Simulation summary

[r2SCAN] Ta2CrC3 (P-3m1): E_f = -0.5 eV per atom
[PBEsol] YCd3Si2 (P6/mmm): E_f = 0.1 eV per atom
[revPBE] PdTi3Ge2Si2 (Pm): E_f = -0.3 eV per atom
[rVV10] NbSiC2 (Cm) (remark: doubtful: it includes the strain energy of another functional's geometry): E_f = 0.1 eV per atom